Computed values

- monoclinic NbO(PO4) in P21/c: hybrid DFT (HSE06) E_f -2.6 eV atom⁻¹
- HfSn3O8 in #65: DFT (r2SCAN) calculated E_g 2.7 eV
- ZnMn3Sc8O16 in #115: hybrid DFT (HSE06) E_f -3.2 eV atom⁻¹
- Ti2Ir3Al in #12: DFT (r2SCAN) calculated E_g 0.0 eV
- LaPtAl in #62: DFT (r2SCAN) calculated E_g 0.0 eV
- stannous oxide in #130: HSE06+D3 calculated E_g^dir 1.52 eV, calculated SOC-corrected band gap 1.44 eV, crystal density 5.91 g cm⁻³, decomposition energy (negative if stable) 147 meV atom⁻¹; vs experimental value: SnO (P4/nmm): smallest direct gap = 2.27 eV, band gap = 0.7 eV (indirect, approximate); SnO (tetragonal, PbO (red) type, P4/nmm): density = 6.25 g/cm³
- Cd2Sn7Te10 in #166: DFT (r2SCAN) atomic volume 33 Å^3/atom
- TiZn2Al in P4/mmm: DFT (r2SCAN) E_f -0.4 eV atom⁻¹
- Ag16Mg8RuSi7Se32 in #111: HSEsol E_f -0.6 eV atom⁻¹
- Ti5WAlSnO in #31, (102) surface plane: DFT-PBEsol surface energy γ 2.2 J m⁻²
- AgInHfS4 in #91, (110) surface plane, slab: large: the study of adsorption in HSE06 (starting from r2SCAN+rVV10's structures) CO adsorption energy (HSE06) -0.57 eV
- Sr3LaZr4AsO11 in #4: DFT (r2SCAN) E_f -3.4 eV atom⁻¹
- Rb3Ta3W13S32 in #174: DFT (r2SCAN) crystal density 5.59 g cm⁻³, decomposition energy (negative if stable) -39 meV atom⁻¹, atomization energy per atom 5.47 eV atom⁻¹
- W3Mo2O15 in #62, (100) surface plane: r2SCAN+rVV10 E_vac − E_VBM (semilocal DFT) 8.02 eV, E_vac − E_CBM (semilocal DFT) 6.22 eV
- Ni48Ag13Ge17 in #143: DFT (r2SCAN) E_f -0.2 eV atom⁻¹
- Na2Mg5B4N8 in #21: DFT (r2SCAN) shear modulus 19 GPa, Young's modulus of elasticity 51 GPa
- Ta3WNi2N in #227: DFT-PBEsol bulk modulus B 285 GPa
- Zr2Ir in #140, (332) surface plane: DFT (r2SCAN) work function φ 3.8 eV
- MnHf2N4 in #58: DFT (r2SCAN) crystal density 9.66 g cm⁻³, decomposition energy (negative if stable) 102 meV atom⁻¹, atomization energy per atom 6.33 eV atom⁻¹, DOS at the Fermi level 0.17 per eV per atom
- KY2AgO4 in P-3m1: r2SCAN, without spin-orbit coupling, at 300 K electron density-of-states effective mass 1.10 mₑ, DOS effective mass m_d* for holes 8.45 mₑ
- CsLiO in #129: rev-vdW-DF2 crystal density 4.81 g cm⁻³, decomposition energy (negative if stable) 24 meV atom⁻¹
- La3NdSi4O5N6 in P213: a learned potential, on slabs that it relaxed and DFT didn't area-weighted surface energy of the Wulff shape (MLIP-relaxed slabs, no DFT relaxation) 1.76 J m⁻², Wulff area fraction of the main facet family from slabs relaxed with a machine-learning potential but not with DFT 57 %, Wulff shape flatness (MLIP-relaxed slabs, no DFT relaxation) 1, Wulff shape elongation (MLIP-relaxed slabs, no DFT relaxation) 1, Wulff shape sphericity (MLIP-relaxed slabs, no DFT relaxation) 0.96
- ScTi3C4 in R-3m, (01-18) surface: DFT (r2SCAN) surface energy γ 1.7 J m⁻²
- MgZnSnIrSbO8 in P2: hybrid DFT (HSE06) net spin moment 0.0 μB per atom
- WPd2 in #139: a calculation of the electrons' pair interaction (RPA screening on LDA's bands, with Morel-Anderson retardation) μ* (ħω_ph = 25 meV) 0.13
- Mg2CdS3 in #43: hybrid DFT (HSE06) calculated E_g 3.6 eV
- AlGe in #2: DFT (r2SCAN) bulk modulus B 63 GPa
- Bi3O4(NO3)2 in #3: optB86b-vdW net spin moment 0.0 μB per atom
- Sr3Sn2Se5 in #5: r2SCAN+rVV10 E_f -1.6 eV atom⁻¹
- BaLa2NiO5 in #113, (100) surface plane: r2SCAN+U+rVV10 (remark: may be polar) surface energy γ 1.7 J m⁻²
- MgTe in P63/mmc: r2SCAN+rVV10 E_f -1.0 eV atom⁻¹; vs experimental value: MgTe (phase not stated): formation enthalpy = -1.08 eV/atom (298 K)
- Ti3Ru5B2 in P4/mbm: DFT (r2SCAN) E_f -0.7 eV atom⁻¹